HSE06 predicts that a (100)-oriented monoclinic CaPSe$_{3}$ surface (space group P2$_{1}$/c) (thickness t = 11.3 Å) has a calculated band gap of 3.0 eV. PBEsol predicts that a (10$\bar{1}$0)-oriented hexagonal TiPt$_{2}$Ga surface (space group P6$_{3}$/mmc) (thickness t = 7.3 Å) has a calculated band gap of 0.0 eV. HISS predicts that the (010) surface of CaZr5N6 (space group C2/m) (9.7 Å film) has a calculated band gap of 0.0 eV. HSE06+D3(BJ) gives a two-dimensional (2D) nanosheet of trigonal AsSeCl (space group P3m1) (3-layer) a calculated band gap of 0.0 eV. HSEsol gives a (100)-oriented orthorhombic Mg$_{2}$ZnO$_{3}$ surface (space group Cmc2$_{1}$) (thickness t = 9.8 Å) a calculated band gap of 4.1 eV. PBEsol predicts that the (001) surface of Mg3MoN3 (space group Cmcm) (11.1 Å film) has a calculated band gap of 0.0 eV. PBEsol gives tetragonal IrPd$_{8}$ (space group I4/mmm) a calculated band gap of 0.0 eV. PBEsol+DMFT gives orthorhombic PtZnCo$_{7}$ (space group Imm2) a calculated band gap of 0.0 eV. HSE06 predicts that hexagonal YbAgGe (space group P$\bar{6}$2m) has a calculated band gap of 0.0 eV. Measurements on it find a band gap of 0 eV (ZrNiAl type, a metal, no gap). r2SCAN gives orthorhombic ZrGa$_{2}$ (space group Cmmm) a calculated band gap of 0.0 eV. HSE06 predicts that a (100)-oriented tetragonal Pd$_{7}$GaAs$_{2}$ surface (space group I4/mmm) (thickness t = 3.9 Å) has a calculated band gap of 0.0 eV. HSEsol predicts that the (10-10) surface of ZrCuAl (space group P-62m) (17.0 Å film) has a calculated band gap of 0.0 eV. HSE06 gives ScGeTe (space group P4/nmm) a calculated band gap of 0.0 eV. HSE06 gives a (010)-oriented monoclinic Ga$_{3}$Al$_{3}$Sb$_{2}$PAs$_{3}$ surface (space group Cm) (thickness t = 18.4 Å) a calculated band gap of 1.3 eV. SG4 predicts that tetragonal Ti$_{12}$Cu$_{3}$Ni (space group I4/mmm) has a calculated band gap of 0.0 eV. HSEsol gives monoclinic BaSrGeAs$_{2}$ (space group P2$_{1}$) a calculated band gap of 1.0 eV.